Computed values

Q: What does r²SCAN give for Rb2Na2HfS4 [C222] (remark: without LO-TO splitting)?
A: The highest optical phonon frequency at Γ is 374 1/cm.

Task: estimate the r²SCAN result for Ti3NiPd2Ge3 [Amm2] (remark: without LO-TO splitting).
Answer: highest optical phonon frequency at Γ 282 1/cm

Task: estimate the EAM (force field) result for TiPdAu2 [Pmmn] (remark: without LO-TO splitting).
Answer: highest optical phonon frequency at Γ 209 1/cm

Q: What does MACE-MPA-0 (machine-learned potential) give for Pd2CuSn4 [R-3m] (-1.6% biaxial strain in the (10-10) plane) (remark: without LO-TO splitting)?
A: The highest optical phonon frequency at Γ is 202 1/cm.

Q: What does LDA give for Cu2ZnGeTe4 [I-4] ((001) in-plane biaxial strain of -1.5%) (remark: without LO-TO splitting)?
A: The highest optical phonon frequency at Γ is 218 1/cm.

Q: What does PET-OMat-S (machine-learned potential) give for WCoIrRh [I-4m2] (remark: without LO-TO splitting)?
A: The highest optical phonon frequency at Γ is 216 1/cm.

Task: estimate the GGA-PBEsol result for Zn5Cu4 [I4/mmm] (remark: without LO-TO splitting).
Answer: highest optical phonon frequency at Γ 205 1/cm

Q: What does GGA-PBEsol give for ordered Ba1.5Sr0.5Ag2Se3 [Cm] ((100) in-plane biaxial strain of -0.5%) (remark: without LO-TO splitting)?
A: The highest optical phonon frequency at Γ is 176 1/cm.

Task: estimate the r²SCAN result for BeCd3S4 [P-43m] ((001) in-plane biaxial strain of +1%) (remark: without LO-TO splitting).
Answer: highest optical phonon frequency at Γ 448 1/cm

Q: What does r²SCAN give for Ga5N2Sb3 [Imm2] (remark: without LO-TO splitting)?
A: The highest optical phonon frequency at Γ is 616 1/cm.

Q: What does r²SCAN give for ordered Sn0.1Ge0.3Si0.6 [R3m] (remark: without LO-TO splitting)?
A: The highest optical phonon frequency at Γ is 481 1/cm.

Task: estimate the r²SCAN result for NaGaAs [C2/m] (at a pressure of 3 GPa) (remark: without LO-TO splitting).
Answer: highest optical phonon frequency at Γ 277 1/cm

Q: What does r²SCAN give for Ga4N3P [P3m1] (remark: without LO-TO splitting)?
A: The highest optical phonon frequency at Γ is 668 1/cm.

Task: estimate the GGA-PBEsol result for Ga3Al2AsBi4 [Imm2] (remark: without LO-TO splitting).
Answer: highest optical phonon frequency at Γ 308 1/cm

Q: What does LDA give for BaInPdCd [R3m] (remark: without LO-TO splitting)?
A: The highest optical phonon frequency at Γ is 165 1/cm.

Q: What does SG4 give for IrPtSn4 [P4/mmm] (remark: without LO-TO splitting)?
A: The highest optical phonon frequency at Γ is 191 1/cm.

Task: estimate the rVV10 result for ZrPtS2Se2 [P3m1] (lattice parameters set to TiPtS2Se2 values) (remark: without LO-TO splitting).
Answer: highest optical phonon frequency at Γ 328 1/cm

Task: estimate the HSE result for TiAuIn2 [P4/mmm] (remark: without LO-TO splitting).
Answer: highest optical phonon frequency at Γ 230 1/cm

Task: estimate the r²SCAN result for SrAgSCl [P4/nmm] (uniaxial strain ε = -2.4% along [001]) (remark: without LO-TO splitting).
Answer: highest optical phonon frequency at Γ 268 1/cm

Q: What does LDA give for Bi4Se2S [R-3m] (at 1.5 GPa) (remark: without LO-TO splitting)?
A: The highest optical phonon frequency at Γ is 217 1/cm.

Task: estimate the PET-OMAD-S (machine-learned potential) result for Zr2CuZn6 [P6/mmm] (remark: without LO-TO splitting).
Answer: highest optical phonon frequency at Γ 252 1/cm

Q: What does GGA-PBEsol give for RhTeS2 [C2/m] (remark: without LO-TO splitting)?
A: The highest optical phonon frequency at Γ is 361 1/cm.

Q: What does GGA-PBEsol give for FeCoSi2 [P4/mmm] (remark: without LO-TO splitting)?
A: The highest optical phonon frequency at Γ is 378 1/cm.

Q: What does HSE give for ordered GaP0.8Sb0.2 [Imm2] (under biaxial strain of +1% in the (100) plane, other dimensions fixed) (remark: without LO-TO splitting)?
A: The highest optical phonon frequency at Γ is 373 1/cm.